{"compound": "H/Si(100)-(2×1) at 1 ML coverage (one H on each dimerized Si)", "system": "band of the antisymmetric deformation of CH3 bonded to O (3 modes per cell) at the reacting site after the step Si-H* + Si(nPr)(OMe)3 → Si-Si(nPr)(OMe)2* + MeOH, 1.2 nm² surface cell", "method": "r2SCAN+rVV10", "remark": "the product may have lower forms", "harmonic frequency ω of the band's lowest-frequency mode [cm-1]": 1478, "harmonic wave number of the uppermost mode in the band [cm-1]": 1487}
{"compound": "α-cristobalite SiO2(101) with a single-silanol density of 4.9 nm⁻²", "system": "band of the skeletal bend at N bonded to two C and Hf (mixed with the skeletal bend at Hf bonded to three N and two O; the lower in wavenumber of 2 such; 2 modes per cell) at the reacting site after the step O-H* + Hf(NEtMe)4 → O-Hf(NEtMe)3* + HNEtMe, 1.6 nm² surface cell", "method": "r2SCAN+rVV10", "remark": "such values missed their lab check in r2SCAN+rVV10; the product may have lower forms; less sure, as it couples to atoms that were held", "harmonic frequency ω of the band's lowest-frequency mode [cm-1]": 432, "harmonic wave number of the uppermost mode in the band [cm-1]": 438}
{"compound": "fully passivated Ge(100)-2×1 with one OH on each dimer atom along one side of the row and one H on each along the other", "system": "band of the rock of CH2 bonded to C and N (mixed with the rock of CH3 bonded to C; rock of CH3 bonded to N; the higher in wavenumber of 2 such; 2 modes per cell) at the reacting site after the step O-H* + Hf(NEtMe)4 → O-Hf(NEtMe)3* + HNEtMe, 1.3 nm² surface cell", "method": "r2SCAN+rVV10", "remark": "the product may have lower forms", "harmonic frequency ω of the band's lowest-frequency mode [cm-1]": 1159, "harmonic wave number of the uppermost mode in the band [cm-1]": 1164}